First-principles data

Task: estimate the hybrid DFT (HSE06) result for monoclinic CsAsH2 (010) [Cm, #8] (film 11.9 angstroms in thickness).
Answer: ionisation energy 3.95 eV

Q: What does hybrid DFT (HSE06) give for a slab cut parallel to the (10-10) plane of La3Bi2Se (roughly 12 angstroms thick, using the ordered phase's crystallographic axes, outermost bismuth atoms replaced by arsenic)?
A: The density of states within about 0.2 eV of the Fermi energy is 0.598 states/eV per atom.

Q: What does DFT (r2SCAN) give for rhombohedral Sr3LiAu2Sn3 [R32, #155]?
A: The theoretical density is 6.885 g/cm3, the average distance from each atom to its closest neighbor is 3.022 Å, the length of lattice vector a is 8.473 Å, the cell parameter along the c axis is 11.87 Å, the average bond length from Li to its 3 closest atoms is 2.820 Å and the average bond length from Au to its 3 closest atoms is 2.827 Å.

Task: estimate the DFT (PBEsol) result for tetragonal MgTl2SiSe4 [I-42m, #121].
Answer: average volume per atom 25.6 Å³/atom

Q: What does r2SCAN+rVV10+SOC give for Cu incorporated on the Ni sublattice (CuNi) in tetragonal NiAl [I41/amd, #141] (1 of 18 replaced)?
A: The density of states within about 0.4 eV of the Fermi energy is 0.245 states/eV per atom.

Task: estimate the hybrid DFT (HSE06) result for tetragonal Hf2ZrNi (110) [P4/mmm, #123] (film 11.2 angstroms in thickness).
Answer: E_vac − E_F 3.69 eV

Task: estimate the DFT (r2SCAN) result for monoclinic MgTiTa2O8 [C2, #5].
Answer: length of lattice vector a 6.601 Å, lattice parameter b 10.51 Å and cell parameter along the c axis 4.842 Å

Q: What does DFT (r2SCAN) give for Mg incorporated on the Ta sublattice (MgTa) in trirutile-type NiTa2O6 (1 of 8 replaced)?
A: The total spin moment m_s of the cell is 5 Bohr magnetons and the largest atomic spin magnetic moment is 1.425 Bohr magnetons.

Task: estimate the DFT (r2SCAN) result for orthorhombic CaPdNiAl5 [Imm2, #44].
Answer: length of lattice vector a 3.960 Å, lattice parameter b 7.254 Å, cell parameter along the c axis 9.697 Å, theoretical density 4.054 g/cm3, average distance from each atom to its closest neighbor 2.496 Å and closest atom–atom distance 2.277 Å

Task: estimate the HSE06+D3 result for an atomically thin sheet of monoclinic SbS2 [C2/m, #12] (N = 2 layers).
Answer: electron affinity χ 3.24 eV

Task: estimate the MACE-MPA-0 (machine-learned potential) result for cubic K2YO6I [Fm-3m, #225].
Answer: average volume per atom 14.6 Å³/atom

Q: What does HISS give for a neutral Ga vacancy in Hf5IrGa2 [Fmmm] (32-atom cell)?
A: The density of states within about 0.4 eV of the Fermi energy is 0.705 states/eV per atom.

Task: estimate the DFT (r2SCAN) result for hexagonal BaNiO3 (11-20) [P63mc, #186] (film 5.6 angstroms in thickness).
Answer: electron affinity χ 3.24 eV

Task: estimate the rVV10+SOC result for cubic Fe3As (111) [Pm-3m, #221] (film 4.1 angstroms in thickness).
Answer: E_vac − E_F 4.64 eV

Task: estimate the hybrid DFT (HSE06) result for a neutral C-site vacancy (VC) (site 2 of 3) in trigonal Ge4Si5C3 [P3m1, #156] (supercell of 36 atoms).
Answer: density of states within about 0.4 eV of the Fermi energy 0.190 states/eV per atom

Task: estimate the HSEsol result for Te substituting for Br in a sheet of YFBr2 (1 in 18).
Answer: ionisation energy 7.15 eV